Simulation summary

The (110) facet of Ni<sub>3</sub>Sn<sub>4</sub> (C2/m, monoclinic) (11.6 Å slab) was studied in MACE-MPA-0 (machine-learned potential), where its surface formation energy equals 1.00 J/m^2. Within RPBE, the (11-20) facet of ordered Mg<sub>0.5</sub>Cd<sub>0.25</sub>Zn<sub>0.25</sub>S (P3m1, trigonal) (10.1 Å slab) (remark: doubtful: it includes the strain energy of another functional's geometry) is found to have a surface formation energy of 0.41 J/m^2. The (010) facet of ordered Ga<sub>0.5</sub>Al<sub>0.5</sub>P (Pmc2<sub>1</sub>, orthorhombic) (13.4 Å slab) was studied in DFT-r2SCAN (remark: doubtful: it includes the strain energy of another functional's geometry), where its surface formation energy equals 0.77 J/m^2. The (11-20) facet of ordered Hg<sub>0.5</sub>Zn<sub>0.5</sub>S<sub>0.5</sub>Se<sub>0.5</sub> (R3m, rhombohedral) (6.1 Å slab) was studied in DFT-PBEsol, where its surface formation energy equals 0.35 J/m^2.